| compound | symmetry | functional | K0 [GPa] |
|---|---|---|---|
| Ti2PdAl3 | P63/mmc | r²SCAN | 132 |